Calculated properties

With r2SCAN meta-GGA, we obtain for the Ag2CdSiTe4(105) surface [I-42m, no. 121] (remark: perhaps lowered by a distortion) a surface energy of 0.30 J/m2. With r2SCAN meta-GGA, we obtain for the MnFeP2(102) surface [Pmc2_1, no. 26] a surface energy of 1.39 J/m2. Calculations on the ScMnSi(11-20) surface [P-62m, no. 189] with r2SCAN meta-GGA yield a surface energy of 1.71 J/m2. Calculations on the (110) surface of BeSnP2 [I-42d] with r2SCAN meta-GGA yield a surface energy of 1.00 J/m2. Calculations on the zinc-blende CdTe(110) surface with r2SCAN meta-GGA yield a surface energy of 0.27 J/m2. Calculations on the IrGa3(001) surface [P4_2/mnm, no. 136] with r2SCAN meta-GGA (remark: may be polar) yield a surface energy of 0.93 J/m2. With r2SCAN meta-GGA, we obtain for the ordered Mg0.75Zn0.25Se(331) surface [P-43m, no. 215] a surface energy of 0.66 J/m2. Calculations on the Ta8Ru(301) surface [I4/mmm, no. 139] with r²SCAN+rVV10 yield a surface energy of 3.01 J/m2. Calculations on the La2Sc2O5(301) surface [Imma, no. 74] with r2SCAN meta-GGA yield a surface energy of 1.11 J/m2. Calculations on the (10-2) facet of Cu(CO)(HSO4) [P2_1/c, no. 14] with r²SCAN+rVV10 yield a surface energy of 0.22 J/m2. Calculations on the SnBi2Se(0001) surface [R-3m, no. 166] with r²SCAN+rVV10 yield a surface energy of 0.41 J/m2. Calculations on the Nb5GaSb2(321) surface [I4/mcm, no. 140] with r2SCAN meta-GGA yield a surface energy of 1.84 J/m2. With r²SCAN+rVV10, we obtain for the (301) surface of Ag8Se [I4/mmm] a surface energy of 0.99 J/m2. Calculations on the Ti5Al2(20-3) surface [C2/m, no. 12] with r2SCAN meta-GGA yield a surface energy of 1.89 J/m2. With r2SCAN meta-GGA, we obtain for the Cs10BiAsS8Cl4(101) surface [Imm2, no. 44] a surface energy of 0.14 J/m2. With r2SCAN meta-GGA, we obtain for the (001) surface of Hf3Mn2Ga6 [Pmmn] a surface energy of 1.63 J/m2. Calculations on the ZrPd6Zn(101) surface [P4/mmm, no. 123] with r2SCAN meta-GGA yield a surface energy of 1.79 J/m2. Calculations on the (10-10) surface of Cu5Si [P-62m] with r²SCAN+rVV10 yield a surface energy of 1.82 J/m2. Calculations on the ZnGaPbSb3(001) surface [Imm2, no. 44] with r²SCAN+rVV10 yield a surface energy of 0.60 J/m2. Calculations on the ordered In1.75Ga0.25Si2O7(111) surface [C2, no. 5] with r2SCAN meta-GGA yield a surface energy of 1.01 J/m2. Calculations on the Ta3B2(211) surface [P4/mbm, no. 127] with r2SCAN meta-GGA yield a surface energy of 3.44 J/m2. Calculations on the (01-15) surface of Y4BSe3 [R-3m] with r2SCAN meta-GGA yield a surface energy of 0.64 J/m2. Calculations on the SrTaSe3(21-30) surface [P6_3/mmc, no. 194] with r²SCAN+rVV10 (remark: perhaps lowered by a distortion) yield a surface energy of 0.32 J/m2. Calculations on the (102) surface of La2TlIn [P4/mmm] with r2SCAN meta-GGA (remark: perhaps lowered by a distortion) yield a surface energy of 0.77 J/m2. Calculations on the Ba2BeP2(130) surface [Ibam, no. 72] with r2SCAN meta-GGA yield a surface energy of 0.44 J/m2. Calculations on the Mn5Sn7(211) surface [I4mm, no. 107] with r2SCAN meta-GGA yield a surface energy of 0.73 J/m2. With r2SCAN meta-GGA, we obtain for the (11-22) surface of 4H-BaRuO3 [P63/mmc] a surface energy of 1.09 J/m2. With r²SCAN+U, we obtain for the MnTeO3(001) surface [Pnma, no. 62] a surface energy of 0.29 J/m2. With r²SCAN+rVV10, we obtain for the (11-22) surface of Sc10Ge3Te3 [P-62m] a surface energy of 1.21 J/m2. With r2SCAN meta-GGA, we obtain for the (112) surface of La6PtAg5 [Cmmm] a surface energy of 0.84 J/m2. Calculations on the Bi2In2Se5(10-13) surface [P-3m1, no. 164] with r²SCAN+rVV10 yield a surface energy of 0.53 J/m2. With r2SCAN meta-GGA, we obtain for the (010) facet of Rh16W7O42(SO6) [Fmmm, no. 69] a surface energy of 1.18 J/m2.